First-principles data

crystal	space group	method	remark	E_form [eV/atom]
LaZrNbN3	P21/m	PET-OMAD-S (machine-learned potential)	-	-1.52
CdHgZn2S3Se	Cm	r2SCAN	-	-0.72
HfZr2S6	P-31m	PBEsol	doubtful: it includes the strain energy of another functional's geometry	-1.60
Cr2B	I4/mcm	PET-OMat-S (machine-learned potential)	-	-0.38